{"formula": "NbSiSb", "sg": "P4/nmm", "case": "(101) surface, 6.6 Å film", "xc": "HISS", "remark": "doubtful: it includes the strain energy of another functional's geometry", "surface energy σ [J/m²]": 1.92}
{"formula": "VCoNi2Si5", "sg": "Imm2", "case": "(100) surface, 3.8 Å film", "xc": "DFT-r2SCAN", "surface energy σ [J/m²]": 1.83}
{"formula": "Sr2PdIn2Sn4(101) slab", "sg": "No. 139", "case": "17.0-Å-thick slab", "xc": "vdW-DF-C09", "remark": "doubtful: it includes the strain energy of another functional's geometry", "surface energy σ [J/m²]": 0.76}
{"formula": "Al3PAs2(10-10) slab", "sg": "No. 186", "case": "6.9-Å-thick slab", "xc": "DFT-HSE06", "surface energy σ [J/m²]": 0.74}
{"formula": "Ni3Cu2Ga(100) slab", "sg": "No. 65", "case": "3.7-Å-thick slab", "xc": "DFT-r2SCAN", "surface energy σ [J/m²]": 2.03}
{"formula": "Ti4TaRu", "sg": "C2/m", "case": "(010) surface, 4.5 Å film", "xc": "DFT-PBEsol", "surface energy σ [J/m²]": 2.20}
{"formula": "Sr2CuO2Br(11-20) slab", "sg": "No. 166", "case": "4.0-Å-thick slab", "xc": "SG4", "remark": "doubtful: it includes the strain energy of another functional's geometry", "surface energy σ [J/m²]": 0.55}
{"formula": "Co5Ga6(001) slab", "sg": "No. 71", "case": "12.0-Å-thick slab", "xc": "DFT-r2SCAN", "surface energy σ [J/m²]": 1.55}
{"formula": "BaOsF6(11-20) slab", "sg": "No. 148", "case": "11.2-Å-thick slab", "xc": "DFT-PBEsol", "surface energy σ [J/m²]": 0.19}
{"formula": "ScAu5(010) slab", "sg": "No. 12", "case": "4.1-Å-thick slab", "xc": "DFT-r2SCAN", "remark": "doubtful: it includes the strain energy of another functional's geometry", "surface energy σ [J/m²]": 1.17}
{"formula": "La2AuGe(110) slab", "sg": "No. 123", "case": "7.7-Å-thick slab", "xc": "BEEF-vdW", "remark": "doubtful: it includes the strain energy of another functional's geometry", "surface energy σ [J/m²]": 0.73}
{"formula": "L10 NiFe", "sg": "P4/mmm", "case": "(110) surface, 8.7 Å film", "xc": "EAM (force field)", "surface energy σ [J/m²]": 1.70}
{"formula": "Hf2AlC MAX phase(11-20) slab", "sg": "No. 194", "case": "8.1-Å-thick slab", "xc": "r2SCAN+SOC", "remark": "doubtful: it includes the strain energy of another functional's geometry", "surface energy σ [J/m²]": 2.42}
{"formula": "Y3Pt(100) slab", "sg": "No. 62", "case": "7.0-Å-thick slab", "xc": "DFT-r2SCAN", "surface energy σ [J/m²]": 1.08}
{"formula": "Ca3IrAl3Si2(10-10) slab", "sg": "No. 189", "case": "17.8-Å-thick slab", "xc": "rVV10", "surface energy σ [J/m²]": 1.12}
{"formula": "Zr5C4N", "sg": "Immm", "case": "(001) surface, 16.4 Å film", "xc": "r2SCAN+D3(BJ)-ATM", "surface energy σ [J/m²]": 3.73}
{"formula": "Mn5Fe2Ni3", "sg": "P4/mmm", "case": "(110) surface, 4.0 Å film", "xc": "MEAM (force field)", "surface energy σ [J/m²]": 1.43}
{"formula": "Zr2ZnSi", "sg": "Amm2", "case": "(010) surface, 3.8 Å film", "xc": "r2SCAN+D3(BJ)", "surface energy σ [J/m²]": 2.37}
{"formula": "Pd4P(110) slab", "sg": "No. 88", "case": "3.6-Å-thick slab", "xc": "MACE-MPA-0 (machine-learned potential)", "surface energy σ [J/m²]": 1.15}
{"formula": "PdAgS4(010) slab", "sg": "No. 13", "case": "11.6-Å-thick slab", "xc": "DFT-r2SCAN", "surface energy σ [J/m²]": 0.23}
{"formula": "Co4Pt4Ni", "sg": "I4/mmm", "case": "(100) surface, 7.9 Å film", "xc": "PET-OMat-S (machine-learned potential)", "surface energy σ [J/m²]": 2.22}
{"formula": "barium vanadium trisulfide(110) slab", "sg": "No. 20", "case": "5.7-Å-thick slab", "xc": "DFT-PBEsol", "surface energy σ [J/m²]": 0.35}
{"formula": "TiNiP(001) slab", "sg": "No. 62", "case": "3.4-Å-thick slab", "xc": "WC", "remark": "doubtful: it includes the strain energy of another functional's geometry", "surface energy σ [J/m²]": 2.58}
{"formula": "ZrPd6Au2(100) slab", "sg": "No. 12", "case": "4.2-Å-thick slab", "xc": "HISS", "remark": "doubtful: it includes the strain energy of another functional's geometry", "surface energy σ [J/m²]": 1.57}